Simulation summary

[r2SCAN] La4YbSi3O13 (P63), (0001) surface: γ_surf = 0.95 J m⁻²
[r2SCAN] Gd2CuTiO6 (P21/m), (111) surface (remark: may be polar): γ_surf = 1.35 J m⁻²
[r2SCAN] LaGa3O6 (C2/c), (110) surface: γ_surf = 0.87 J m⁻²
[r2SCAN+rVV10] Bi2O3 (C2/c), (10-1) surface: γ_surf = 0.35 J m⁻²
[r2SCAN] hexagonal diamond Si (P63/mmc), (11-20) surface: γ_surf = 1.45 J m⁻² [measured: Si (Fd-3m): surface energy 1.23 J/m² ({111} implied)]
[r2SCAN+rVV10] PdO2 (Pa-3), (111) surface: γ_surf = 1.59 J m⁻²
[PBEsol] HfTi5GaBiH2 (P4/mmm), (100) surface: γ_surf = 1.58 J m⁻²
[r2SCAN] Mg4O (R-3m), (01-12) surface: γ_surf = 0.66 J m⁻²
[r2SCAN+rVV10] CsIO3 (R3m), (01-11) surface: γ_surf = 0.47 J m⁻²
[r2SCAN] Ir6Sn5Bi (P-62m), (21-30) surface: γ_surf = 1.38 J m⁻²
[r2SCAN+rVV10] Tl5SrTiVS8 (P21212), (013) surface: γ_surf = 0.36 J m⁻²
[r2SCAN] Zr2Co2GeTe (R3m), (01-12) surface, no spin (remark: may be polar): γ_surf = 1.80 J m⁻²